Calculated properties

When the gas-phase dissociative ionization e⁻ + Si(NMe2)(OMe)2 → Si(NMe2)(OMe)⁺ + OCH3 + 2 e⁻ is calculated with CCSD(T)//ωB97X-D3(BJ) (remark: not checked against measurements), the thermochemical threshold energy at 0 K is 10.86 eV.
When an O atom (bonded to H and C; donating an H bond to F) of intact adsorbed acetylacetone (enol) on amorphous Al2O3 with 7.2 F per nm² (coverage 0.90 per nm²) is calculated with PBEsol ΔSCF on r2SCAN+rVV10 geometries (remark: its lab check passed, but had no case like this; one small patch, and a learned potential made the glass; the surface is metastable, as it has a lower form), the core-level O 1s binding energy (from the vacuum level of the adsorbate-free surface, calibrated to one measured line) is 539.77 eV and the core-level O 1s binding-energy shift (relative to the substrate's own line) is 2.03 eV.